DFT results

AgAl2Si2As5 [C2]
functional: DFT (r2SCAN)
average volume per atom: 22 Å^3/atom

BaN4 [Pmmn, orthorhombic]
functional: DFT (r2SCAN)
net magnetization: 0.0 μB per atom

CuAu3Ga2Al2Te8 [P2/m, monoclinic]
functional: DFT (r2SCAN)
average volume per atom: 31 Å^3/atom

SrNi7Al6O18 [P-1, triclinic]
functional: r2SCAN+U
calculated density: 5.16 g/cm³
energy relative to competing phases: 57 meV/atom

B4As3P [Pmn21]
functional: G0W0 with spin-orbit coupling
calculated energy band gap: 1.9 eV

TiVC2(10-14) surface [P-3m1, trigonal]
functional: DFT (r2SCAN)
surface energy σ: 1.5 J m⁻²

NaYCd2S4 [P-3m1, trigonal]
functional: DFT (r2SCAN)
incompressibility: 51 GPa

Mg2VP3N8 [R3, rhombohedral]
functional: DFT (r2SCAN)
average volume per atom: 11 Å^3/atom

hexagonal antiperovskite Ba3BiN
functional: DFT (r2SCAN)
modulus of elasticity in shear: 14 GPa
E: 36 GPa

In2TeSe2 [I4_1md, tetragonal]
functional: hybrid DFT (HSE06)
calculated energy band gap: 2.2 eV

W2MoO7F2 [C2, monoclinic]
functional: DFT (r2SCAN)
ΔR between polarizations at 555 nm: 11 points

BaBiCuSe3 [Pnma]
functional: DFT (r2SCAN)
modulus of elasticity in shear: 23 GPa
E: 58 GPa

Y2CrSbO7 [Imma, orthorhombic]
functional: a learned potential, quasi-harmonic to first order, on a structure that the potential relaxed and DFT didn't
orientationally averaged coefficient of linear thermal expansion α at 300 K from a machine-learned interatomic potential: 7.0 10⁻⁶/K
linear thermal expansivity α averaged over 300–1000 K with a machine-learned force field: 8.4 10⁻⁶/K
average Grüneisen parameter at 300 K from a machine-learning potential: 1.57
thermal pressure coefficient at 300 K from a machine-learning potential: 4.10 MPa/K
a-axis CTE at 300 K (MLIP): 6.9 10⁻⁶/K
linear thermal expansion coefficient along the b axis at 300 K from a machine-learned potential: 7.0 10⁻⁶/K

Li2HgSiSe4 [I-42m]
functional: hybrid DFT (HSE06)
calculated energy band gap: 2.2 eV

Au3InO6 [C2/m]
functional: AMSET without the carriers' screening of phonons (r2SCAN's bands fitted to HSE06's, with spin-orbit coupling)
relative contribution of polar optical phonons to electron scattering in the pure crystal at 900 K: 90 %
AMSET peak σS² along the most favourable axis divided by σS² along the least favourable axis at equal n-type doping and 900 K: 29.4
maximum n-type power factor along the best axis at 900 K (AMSET): 14.6 μW/(cm K²)
electron conductivity σn at 900 K (10¹⁹ electrons/cm³, AMSET): 7 S/cm
electron mobility at n = 10¹⁹ cm⁻³ and 900 K (AMSET): 5 cm²/(V s)

Ba6ThO8 [Fm-3m, cubic]
functional: DFT (r2SCAN)
average volume per atom: 22 Å^3/atom

Sc4S3 [Cmmm, orthorhombic]
functional: isotropic Eliashberg theory in r2SCAN
superconducting critical temperature Tc from the isotropic Eliashberg equations: 0.1 K

Sr2Mg2Ta3Fe2Ni2Sb3As2S2 [I-4m2, tetragonal]
functional: DFT (r2SCAN)
calculated density: 7.30 g/cm³
energy of cohesion: 4.64 eV/atom
density of states at the Fermi energy: 0.107 per eV per atom

Rb5Cu5O8(O2)2(110) surface [C2/m, monoclinic]
functional: r2SCAN+U
VBM depth below vacuum: 4.4 eV

La2Sc2O [P4/mmm, tetragonal]
functional: DFT (r2SCAN)
calculated density: 5.27 g/cm³
energy relative to competing phases: 3 meV/atom
energy of cohesion: 5.03 eV/atom
density of states at the Fermi energy: 0.65 per eV per atom

BiMgCdAlTe2 [P6_3mc, hexagonal]
functional: G₀W₀@r2SCAN (with r2SCAN's spin-orbit coupling added)
calculated minimum direct band gap (G0W0+SOC): 0.73 eV
calculated difference between the direct and fundamental band gaps (G0W0+SOC): 0.00 eV

NiPd2O3 [Cccm, orthorhombic], temperature: 300
functional: Boltzmann equation in PET-MAD, on a structure that the potential relaxed and DFT didn't
ratio of coherences' conductivity κC to total lattice thermal conductivity at 300 K (Boltzmann equation, machine-learned force field): 0.65 %
4-phonon scattering normalised by total scattering for heat-transporting modes at 300 K (phonon Boltzmann equation, MLFF): 8.1 %
phonon mean free path at which the normalized cumulative κL reaches 0.5 (BTE with an MLFF, T = 300 K): 152.6 nm
a-axis lattice thermal conductivity at 300 K (BTE, machine-learned potential): 59.70 W m⁻¹ K⁻¹
κph,b (300 K, MLIP + BTE): 48.92 W m⁻¹ K⁻¹
κph ∥ c (300 K, BTE, ML potential): 63.31 W m⁻¹ K⁻¹

KPtSi2P [I4mm, tetragonal]
functional: DFT (PBEsol)
incompressibility: 90 GPa

CsIn2Sb2(001) surface [I4/mmm, tetragonal]
functional: r2SCAN+rVV10
electron work function: 1.9 eV